Simulation summary

crystal	space group	system	theory	net spin magnetic moment per cell [μB]	maximum site-projected spin moment [μB]
LiCa4B3N6	Im-3m	Ge substituting for B, 1 in 6	GGA-PBEsol	1	0.185